Computed values

## Co$_{2}$GaHf (Pm$\bar{3}$m, cubic)
SCAN+rVV10 results
remark: doubtful: it includes the strain energy of another functional's geometry
heat of formation: -0.43 eV atom⁻¹

## As$_{2}$CuLaNaNi (P$\bar{6}$m2, hexagonal)
DFT-HSE06 results
average volume per atom: 20.4 A^3/atom